First-principles data

β-Si$_3$N$_4$ (10$\bar{1}$0) facet functionalized with NH$_2$ at 4.5/nm² and NH at 4.5/nm², surface N atom (bonded to H and Si, and to Hf of the adsorbate; donating an H bond to N; level with the adsorbate-free surface's top heavy atom) beside the adsorbed product of the step N-H* + HfCl4 → N-HfCl3* + HCl, adsorbate coverage of 0.76 per nm² by r²SCAN ΔSCF on r²SCAN+rVV10 geometries (remark: its lab check passed, but had no case like this; the product may have lower forms) => N 1s core ionization energy (relative to the vacuum level of the surface with no adsorbate, calibrated using one experimental peak) 401.07 eV, XPS chemical shift of N 1s from the substrate component -0.28 eV, N 1s core-level shift excluding final-state screening, relative to the same line of the substrate -0.37 eV, N 1s core-level shift from the substrate line (final-state part only) 0.09 eV
MIM structure with a monoclinic HfO$_2$(001) dielectric and TiN(111) electrodes, N atom (bonded to 6 Ti at 2.05 to 2.13 Å; 1.1 Å into the electrode from the electrode's outer plane) in a stack by LAK ΔSCF on r²SCAN geometries (remark: atoms' shifts narrowly missed their lab check; one small model of the interface) => N 1s core-electron binding energy (CEBE) from the Fermi level, with one-line calibration to experiment 397.48 eV, N 1s core-level shift relative to the mean binding energy inside the electrode 0.48 eV
dried amorphous SiO$_2$ surface with strained, exposed Si and a free OH density of 1.4 nm⁻², N atom (bonded to H and 2 C) of intact adsorbed pyrrole, adsorbate coverage of 0.69 per nm² by PBEsol ΔSCF on r²SCAN+rVV10 geometries (remark: its lab check passed, but had no case like this; one small patch, and a learned potential made the glass; the surface is metastable, as it has a lower form) => N 1s core ionization energy (relative to the vacuum level of the surface with no adsorbate, calibrated using one experimental peak) 407.20 eV
gaseous tetrakis(dimethylamino)germane (Ge(NMe2)4), N atom (bonded to 2 C and Ge; one of 4 alike), isolated-molecule calculation by r²SCAN ΔSCF on r²SCAN+rVV10 geometries => binding energy E$_b$ of the nitrogen 1s level with respect to the vacuum level on a scale anchored to one measured peak 403.62 eV, ΔBE(N 1s) vs. gas-phase NH$_3$ (reference N bonded to 3 H) -1.90 eV, initial-state contribution to the N 1s core-level shift relative to N bonded to 3 H in gas-phase NH$_3$ 0.13 eV, final-state term of ΔBE(N 1s) vs. gas-phase NH$_3$ (reference N bonded to 3 H) -2.03 eV